crystal & symmetry & method & 450 nm reflectance [%] & 550 nm reflectance [%] & 633 nm reflectance [%] & 650 nm reflectance [%] \\
\hline
AgGaAl2 & R-3m & DFT (r2SCAN) & 80 & 79 & 77 & 77 \\
orthorhombic ScPdGe & Pnma & DFT (r2SCAN) & 46 & 46 & 49 & 50 \\